Calculated properties

According to HSEsol, a freestanding sheet of ordered SnPtSe3.5S0.5 (remark: doubtful: it includes the strain energy of another functional's geometry) has a ΔE_mix vs. isostructural 2D SnPtS4 and 2D SnPtSe4 of 6.847 meV atom⁻¹.